Simulation summary

Formula & Symmetry & Functional & Theoretical bandgap energy [eV] \\
\hline
NaCdInI$_3$Br & Pnma & r²SCAN & 2.25 \\